[RPBE//rev-vdW-DF2] reaction Ru(PhEt)(chd)* → Ru(cyclo[C(CHCH3)CHCHCHCHCH])(chd)* + H* on Ru(0001), PhEt: ethylbenzene, chd: 1,3-cyclohexadiene (remark: this method puts whole depositions too far uphill): energy change of the surface reaction, each species adsorbed on its own = -1.37 eV
[r2SCAN meta-GGA] B-Ta₂O₅, interstitial chlorine: Q_Bader(Cl), q = +1 = 0.21 e, Q_Bader(Cl), q = -1 = -0.59 e
[LAK on r2SCAN geometries] amorphous In-Ga-Zn-O (In:Ga:Zn = 2:1:1), O atom (bonded to 2 In and 2 Ga; 3.13 Å from the defect) at an O vacancy (charge +2; the missing O was bonded to 2 In, 1 Ga and 1 Zn; nearest metals In at 2.1 Å, Zn at 2.4 Å, Ga at 2.4 Å, In at 2.7 Å and In at 3.5 Å) (remark: such values missed their lab check; a learned potential made the glass; the structure isn't a minimum in HSE06): C_Q (e²qQ/h) of ¹⁷O = 3.28 MHz
[PBEsol at r2SCAN's lattice] diamond cubic Si (Fd3̄m), interstitial oxygen, charge 0, C2 symmetry, local vibrational mode: the highest of 2, an asymmetric Si-O-Si stretch: harmonic frequency calculated in the 64-atom host supercell with one k-point = 1068 cm⁻¹
[HSE06 hybrid DFT] free-standing 1T-SnS₂ monolayer with P at the Sn site (remark: not checked against measurements): formation energy when neutral (from black P and α-Sn) = 2.27 eV
[ωB97M-V//r2SCAN+rVV10] Ga(acac)3 on hydroxyl-terminated α-Al₂O₃(0001) with 15.3 nm⁻² bridging OH, coverage 0.73 per nm², intact (remark: not checked against measurements): E_slab+ads − E_slab − E_ads,free = -1.20 eV
[r2SCAN+rVV10] NEt3 adsorbed on TiN(111), with a full layer of NH in the places of the next N, coverage 1.08 per nm², intact (remark: an idealized termination): shortest H···N hydrogen-bond distance (surface N-H donor) = 2.16 Å, largest change in C–H bond distance upon adsorption = -0.013 Å
[r2SCAN meta-GGA] substitutional chlorine impurity (Cl_O) in amorphous In-Ga-Zn-O of composition In:Ga:Zn = 1:2:1, at an O site originally bonded to Ga at 1.84 Å, Ga at 1.93 Å, In at 2.10 Å, Zn at 2.30 Å (remark: a learned potential made the glass; not checked against measurements; one site in one model; in a larger cell the conduction band may take its electrons; the ion has left its site, so it's more like an interstitial near a neutral vacancy; includes a lasting rearrangement of the glass): (+1/-1) transition level below the conduction band = -0.67 eV
[one-shot HSE06 on r2SCAN+rVV10 orbitals and geometries] free-standing cubic (P4̄3m) ZrO₂(111) slab with 5 cation layers, with 2 × (O replaced by 2 F) on each face per 45 Å² cell (remark: not checked against measurements; the film left that phase as it relaxed, and what it became depends on the search; the bare film was held to its symmetry): reaction energy ΔEr of the pristine film with HF, releasing H₂O, per O replaced by 2 F (negative if favourable) = -2.163 eV
[r2SCAN meta-GGA] Cu (Fm3̄m), in biaxial tension in (110), equal strains in the plane, free along its normal (remark: past the first instability in r2SCAN): strain energy at 8% biaxial strain = 110.4 meV per atom, strain energy at 10% biaxial strain = 164.6 meV per atom, strain energy at 12% biaxial strain = 225.8 meV per atom, strain energy at 14% biaxial strain = 292.9 meV per atom, strain energy at 16% biaxial strain = 364.6 meV per atom, strain energy at 18% biaxial strain = 439.7 meV per atom
[rev-vdW-DF2] 4-layer-thick WSe₂ nanosheet with an AbA BcB CaC AcA stacking pattern, sites lettered from the bottom, anions in capitals (remark: not checked against measurements): a (constrained to the monolayer lattice constant aML) = 3.299 Å, per-interface interlayer cohesive energy = 22.66 meV/Å², potential step (top vacuum minus bottom vacuum) = -107.0 mV, vertical 2D polarization (up is positive) = -0.947 pC/m
[HSE06 hybrid DFT] P42/nmc tetragonal Hf₀.₅Zr₀.₅O₂ containing 3.12% carbon on the metal sites, stress-free, one quasi-random Zr16Hf15CO64 cell (remark: not checked against measurements; the tetragonal cell is distorted, and is tetragonal only on average): direction-averaged optical permittivity = 4.48
[ωB97M-V//ωB97X-D3(BJ)] gas-phase dissociation CH3CF2⁻ → CH2=CF2 + H⁻, parent molecule: 1,1-difluoroethyl radical (remark: not checked against measurements): dissociation energy at 0 K = 1.65 eV
[HSE06 on r2SCAN+rVV10 geometries] unsupported (112) thin film of I41/amd anatase TiO₂ with a thickness of 4 metal-atom layers, bare (remark: not checked against measurements): specific surface energy (mean of both faces) = 0.86 J m-2, unsigned vacuum potential jump ΔV_vac between opposite faces = 0.00 eV
[HSE06 on r2SCAN geometries] amorphous InGaZnO4 of low density (5.53 g/cm³), In atom (bonded to 4 O at 2.02 to 2.07 Å), defect-free, quenched sample 8 (remark: such values missed their lab check, which had only other elements; a learned potential made the glass): ¹¹⁵In NQCC (C_Q) = 146 MHz
[B3LYP-D4/C-PCM] fourth transition state in the aqueous cleavage of the In-O bond of [In(OH)3-OSi(OH)3]⁻ (a cluster model of a silicate of In) by HF2⁻, 3 further explicit waters, etchant at 1 mol/L, a path on which the metal first binds the new group; at this point: In-O breaks (remark: continuum solvation is poor at so high a charge): interatomic distance r(In-O) for the bond to the departing group = 3.030 Å, imaginary-mode frequency νi (magnitude) = 44 cm⁻¹